Simulation summary

Formula, Space group, Case, Theory, Result
Al7InN8, "Cm, No. 8", "point defect Mg_Al, ordered alloy, Wyckoff position 2a, coordinated by 4 N at an average distance of 1.91 Å", DD-RSH-CAM, "distance from the Mg atom to its nearest neighbour, N (charge 0) 2.03 Å; displacement of the Mg atom from the lattice site (charge 0) 0.09 Å; distance from the Mg atom to its nearest neighbour, N (charge -1) 2.03 Å; displacement of the Mg atom from the lattice site (charge -1) 0.01 Å"
orthorhombic Ta3N5, -, point defect Mg_i, DD-RSH-CAM, "distance from the Mg atom to its nearest neighbour, N (charge +2) 2.24 Å"